{"formula": "triclinic C₁₀H₁₀Cl₂N₆O", "sg": "P1̄, triclinic", "xc": "r2SCAN+rVV10", "electron effective mass at 24° from the normal to the ac plane [m0]": 5.4, "electron mass 15° off the [101̄] direction [m0]": 10, "electron mass 8° off the [11̄1] direction [m0]": 24}
{"formula": "tetragonal Sr₂RhPt₃Si₄", "sg": "P4̄m2, tetragonal", "xc": "r²SCAN", "theoretical band gap with SOC [eV]": 0.00}
{"formula": "orthorhombic RhSn₄", "sg": "Ccce, orthorhombic", "xc": "r²SCAN", "unscreened free-electron (Drude) plasma energy [eV]": 4.43, "smallest principal Drude plasma energy ħω_p [eV]": 4.07, "lowest volume plasmon energy Ep [eV]": 14.56, "total solar absorptance of an opaque surface [%]": 36, "visible transmittance T_vis at a film thickness of 10 nm [%]": 13, "hyperbolic window width [eV]": 0.00}
{"formula": "orthorhombic MgRuSb", "sg": "Pnma, orthorhombic", "xc": "r²SCAN", "D(EF) [per eV per atom]": 0.50}
{"formula": "RbSnPSe4", "sg": "P21/m", "xc": "r2SCAN+rVV10", "number of 4p electrons per selenium atom in filled states": 4.5, "occupied Se 4p band center relative to the valence band maximum [eV]": -2.35}
{"formula": "orthorhombic Sr₂Pd₃In₅", "sg": "Cmc2₁, orthorhombic", "xc": "r²SCAN", "number of 4d electrons per palladium atom in filled states": 9.4, "occupied Pd 4d band centre relative to EF [eV]": -3.01, "number of 5s electrons per indium atom in filled states": 1.3, "occupied In 5s band centre relative to EF [eV]": -5.41, "number of 5p electrons per indium atom in filled states": 2.1, "occupied In 5p band centre relative to EF [eV]": -2.53}
{"formula": "Rb4NaCe3O8", "sg": "R-3m", "xc": "r2SCAN+U", "Ce–O nearest-neighbor distance [angstrom]": 2.30, "Na–O nearest-neighbor distance [angstrom]": 2.53, "Rb–O nearest-neighbor distance [angstrom]": 2.82}
{"formula": "triclinic K₂Li₂SiO₄", "sg": "P1̄, triclinic", "xc": "r2SCAN shifted to the HSE06 gap", "lowest photon energy with direct absorption coefficient α_dir ≥ 1 μm⁻¹ [eV]": 6.77, "theoretical offset of the absorption onset above the band gap [eV]": 0.87, "lowest photon energy with direct absorption coefficient α_dir ≥ 10 μm⁻¹ [eV]": 7.41, "α at 589 nm (direct transitions only) [per μm]": 0.00, "maximum theoretical PV efficiency for a 0.5-micrometer-thick absorber (direct absorption only) [%]": 0.0}